First-principles data

When a (10$\bar{1}$0) slab of Mg$_2$B (space group P$\bar{3}$m1, #164) (terminated by a half layer of Mg over MgB) is calculated with r2SCAN, the direction-averaged surface stress (tensile positive) is 1.0 N/m.
When an aluminum antisite on the nitrogen site in ScAl$_7$N$_8$ (space group Cm, #8) (Wyckoff site 4b, x = 0.03, y = 0.26, z = 0.18) is calculated with HSE06 (remark: further charges may be stable), the trap level E$_t$ − E$_v$ (3+/2+) is 2.63 eV, the trap depth E$_c$ − E$_t$ (3+/2+) is 2.75 eV, the trap level E$_t$ − E$_v$ (2+/1+) is 3.08 eV, the trap depth E$_c$ − E$_t$ (2+/1+) is 2.30 eV, the trap level E$_t$ − E$_v$ (1+/0) is 3.39 eV and the trap depth E$_c$ − E$_t$ (1+/0) is 1.99 eV.
We ran r2SCAN+rVV10 with HSE06 band edges on interstitial H in KCuS (space group Pnma) (in the growth that favours it most) and found that its defect formation energy E^f for a mid-gap Fermi level is 1.53 eV.
We ran r2SCAN+rVV10 on Cu$_2$MoSe$_4$ (space group I$\bar{4}$2m, #121) and found that its exfoliation energy (E$_{exf}$) is 21.0 meV/Å^2, its energy cost per atom of exfoliating a layer is 91 meV per atom, its IE (monolayer) is 5.44 eV and its single-layer electron affinity is 4.36 eV.